Calculated properties

Formula, Case, Method, Remark, "Mean q_Bader(Ge) before modification, lifted surface Ge bonded to 1 added Cl atoms [e]", "Mean Bader charge on the modified surface, lifted Ge bonded to 1 added Cl [e]", avg. d(Ge–Ge) of intact backbonds before modification (lifted surface Ge bound to 1 added Cl) [Å], "Mean length after the modification step of the back bonds to germanium that remain intact, at a lifted surface germanium atom bonded to 1 of the added chlorine atoms [Å]"
"Cl-passivated Ge(111) slab, one Cl per top Ge atom, with 1.6 Cl per square nanometre adsorbed on it", 1.25 nm² cell, r2SCAN+rVV10, "a rebuilt layer, which a real surface needn't reach", -0.01, 0.63, 2.436, 2.509